First-principles data

At the r²SCAN level, weberite-type Y3TaO7 (C2221, no. 20) shows a phononic thermal conductivity κ_ph parallel to the crystallographic a axis at 300 K from the BTE at the r2SCAN level of 2.15 W/mK, a lattice contribution to the thermal conductivity along b at 300 K (Boltzmann transport, r2SCAN meta-GGA) of 2.12 W/mK, a κ_ph ∥ c (300 K, BTE, r2SCAN) of 3.16 W/mK, a phonon mean-free-path at a normalised accumulated thermal conductivity of 0.5 at 300 K (Peierls–Boltzmann equation, r²SCAN) of 17.5 nm, a directionally averaged lattice thermal conductivity κ_l at 300 K for a monoisotopic composition (Peierls–Boltzmann equation, r2SCAN) of 2.48 W/mK and a fractional four-phonon contribution to the inverse lifetime of heat-carrying phonons at 300 K from Boltzmann transport theory at the r2SCAN level of 22.8 %. At the r²SCAN level, CaLu2O4 (Pnma, no. 62) shows a phononic thermal conductivity κ_ph parallel to the crystallographic a axis at 300 K from the BTE at the r2SCAN level of 2.01 W/mK, a lattice contribution to the thermal conductivity along b at 300 K (Boltzmann transport, r2SCAN meta-GGA) of 5.08 W/mK, a κ_ph ∥ c (300 K, BTE, r2SCAN) of 2.00 W/mK, a phonon mean-free-path at a normalised accumulated thermal conductivity of 0.5 at 300 K (Peierls–Boltzmann equation, r²SCAN) of 12.9 nm, a directionally averaged lattice thermal conductivity κ_l at 300 K for a monoisotopic composition (Peierls–Boltzmann equation, r2SCAN) of 3.04 W/mK and a fractional four-phonon contribution to the inverse lifetime of heat-carrying phonons at 300 K from Boltzmann transport theory at the r2SCAN level of 14.5 %. According to r²SCAN, La3Ga2AlCr2O12 (I-42d) (remark: without scattering by spins) has a phononic thermal conductivity κ_ph parallel to the crystallographic a axis at 300 K from the BTE at the r2SCAN level of 8.42 W/mK, a lattice contribution to the thermal conductivity along b at 300 K (Boltzmann transport, r2SCAN meta-GGA) of 8.42 W/mK, a κ_ph ∥ c (300 K, BTE, r2SCAN) of 8.74 W/mK, a directionally averaged lattice thermal conductivity κ_l at 300 K for a monoisotopic composition (Peierls–Boltzmann equation, r2SCAN) of 8.53 W/mK and a max. principal κ_L (300 K, BTE, r2SCAN) of 8.74 W/mK. According to r²SCAN, lutetium scandate (P63cm, no. 185) has a phononic thermal conductivity κ_ph parallel to the crystallographic a axis at 300 K from the BTE at the r2SCAN level of 9.50 W/mK, a lattice contribution to the thermal conductivity along b at 300 K (Boltzmann transport, r2SCAN meta-GGA) of 9.50 W/mK, a κ_ph ∥ c (300 K, BTE, r2SCAN) of 8.13 W/mK, a phonon mean-free-path at a normalised accumulated thermal conductivity of 0.5 at 300 K (Peierls–Boltzmann equation, r²SCAN) of 73.0 nm, a directionally averaged lattice thermal conductivity κ_l at 300 K for a monoisotopic composition (Peierls–Boltzmann equation, r2SCAN) of 9.09 W/mK and a fractional four-phonon contribution to the inverse lifetime of heat-carrying phonons at 300 K from Boltzmann transport theory at the r2SCAN level of 6.4 %. Experimentally, LuScO3 (cubic sesquioxide, Ia-3) has a thermal conductivity of 3.9 W/(m K) (single crystal, undoped).